Computed values

[r2SCAN+rVV10] zinc-blende GaSb in F-43m, interstitial Ru (remark: the guest may have taken a host atom's site): Bader charge of the Ru atom in charge state +2 = -0.35 e